First-principles data

With RPA, on RPBE's structures, we obtain for a MnP-type RhSb(011) slab a CO adsorption energy E_ads calculated within the random-phase approximation (RPA) of -0.77 eV.
Calculations on a D022 TaAl₃(112) slab (space group I4/mmm) (sites: 2) with RPA, on RPBE's structures yield a CO adsorption energy E_ads calculated within the random-phase approximation (RPA) of -1.74 eV.
With RPA, on RPBE's structures, we obtain for a Pt₃Tl₂(0001) slab (space group P6₃/mmc) (sites: 1) a CO adsorption energy E_ads calculated within the random-phase approximation (RPA) of -1.55 eV.
Calculations on a chalcopyrite AgAlTe₂(110) slab (sites: 1) with the study of adsorption in the RPA (on RPBE's orbitals and r2SCAN+rVV10's structures) yield a CO adsorption energy E_ads calculated within the random-phase approximation (RPA) of -0.24 eV.
With RPA, on RPBE's structures, we obtain for a TiNb₅C₄(100) slab (space group C2/m) (sites: 2) a CO adsorption energy E_ads calculated within the random-phase approximation (RPA) of -2.29 eV.
With RPA, on RPBE's structures, we obtain for a HfReSi(10-10) slab (space group P-62m) a CO adsorption energy E_ads calculated within the random-phase approximation (RPA) of -2.52 eV.
Calculations on an Y₂Ni₂Al(001) slab (space group Immm) with RPA, on RPBE's structures yield a CO adsorption energy E_ads calculated within the random-phase approximation (RPA) of -1.07 eV.
With RPA, on RPBE's structures, we obtain for the (001) surface of Ru5In2Ga9 (space group I4/mmm) (sites: 2) a CO adsorption energy E_ads calculated within the random-phase approximation (RPA) of -1.22 eV.
Calculations on the (01-12) surface of Al5Ti3N8 (space group R-3m) (sites: 2) with RPA, on RPBE's structures yield a CO adsorption energy E_ads calculated within the random-phase approximation (RPA) of -0.34 eV.
With RPA, on RPBE's structures, we obtain for a Ti₄CN₃(0001) slab (space group R-3m) a CO adsorption energy E_ads calculated within the random-phase approximation (RPA) of -1.96 eV.
With RPA, on RPBE's structures, we obtain for the (001) surface of BaNi2Ge (space group Pmmn) a CO adsorption energy E_ads calculated within the random-phase approximation (RPA) of -1.20 eV.
Calculations on the (021) surface of Zr6C5 (space group C2/m) with RPA, on RPBE's structures yield a CO adsorption energy E_ads calculated within the random-phase approximation (RPA) of -1.86 eV.
With RPA, on RPBE's structures, we obtain for a SrNiAl₂(111) slab (space group Cmcm) a CO adsorption energy E_ads calculated within the random-phase approximation (RPA) of -0.93 eV.
With RPA, on RPBE's structures, we obtain for a PrMg₂Ni₉(0001) slab (space group R-3m) a CO adsorption energy E_ads calculated within the random-phase approximation (RPA) of -1.54 eV.
With the study of adsorption in the RPA (on RPBE's orbitals and r2SCAN's structures), we obtain for a BeSnP₂(110) slab (space group I-42d) (sites: 1) a CO adsorption energy E_ads calculated within the random-phase approximation (RPA) of -0.21 eV.
With RPA, on RPBE's structures, we obtain for a LiSr₂Hg(001) slab (space group Amm2) (remark: relaxed again to a volume 9% larger than its try's) a CO adsorption energy E_ads calculated within the random-phase approximation (RPA) of -0.99 eV.
With RPA, on RPBE's structures, we obtain for a C15 Laves phase BaPd₂(111) slab (space group Fd-3m) a CO adsorption energy E_ads calculated within the random-phase approximation (RPA) of -1.47 eV.
With RPA, on RPBE's structures, we obtain for a V₂PtC(0001) slab (space group P6₃/mmc) (sites: 2) a CO adsorption energy E_ads calculated within the random-phase approximation (RPA) of -1.89 eV.